Calculated properties

1. Cs2CdGeSe4 [Pca21], temperature: 300: Boltzmann equation in r²SCAN+rVV10 average frequency-normalised phonon broadening at 300 K from r2SCAN including dispersion interactions 5.3 %, wave-like tunneling fraction of the lattice thermal conductivity at 300 K from r2SCAN with van der Waals corrections 58 %
2. WMo3S8 [P63/mmc], temperature: 300: Boltzmann equation in r²SCAN+rVV10 (remark: relaxed again to a volume 9% larger than its try's) average frequency-normalised phonon broadening at 300 K from r2SCAN including dispersion interactions 0.2 %, r2SCAN BTE coherent share of κ_lat at 300 K 0.31 %
3. P2S3 [P21/c], temperature: 300: Boltzmann equation in r²SCAN+rVV10 average frequency-normalised phonon broadening at 300 K from r2SCAN including dispersion interactions 1.2 %, r2SCAN BTE coherent share of κ_lat at 300 K 8.00 %
4. MnHfSi2Se6 [R3], temperature: 300: Boltzmann equation in r²SCAN+rVV10 average frequency-normalised phonon broadening at 300 K from r2SCAN including dispersion interactions 1.6 %, r2SCAN BTE coherent share of κ_lat at 300 K 2.93 %
5. Sb4Te2Se [R-3m], temperature: 300: Boltzmann equation in r²SCAN+rVV10 average frequency-normalised phonon broadening at 300 K from r2SCAN including dispersion interactions 2.7 %, r2SCAN BTE coherent share of κ_lat at 300 K 8.76 %
6. Sr9Mg4AgBi9 [Pmc21], temperature: 300: Boltzmann equation in r²SCAN+rVV10 average frequency-normalised phonon broadening at 300 K from r2SCAN including dispersion interactions 2.5 %, wave-like tunneling fraction of the lattice thermal conductivity at 300 K from r2SCAN with van der Waals corrections 24 %
7. Cs5AgSi3Te9 [P213], temperature: 300: Boltzmann equation in r²SCAN+rVV10 average frequency-normalised phonon broadening at 300 K from r2SCAN including dispersion interactions 9.2 %
8. HgZn2Be7Te10 [P-4m2], temperature: 300: Boltzmann equation in r²SCAN+rVV10 average frequency-normalised phonon broadening at 300 K from r2SCAN including dispersion interactions 1.0 %, r2SCAN BTE coherent share of κ_lat at 300 K 1.98 %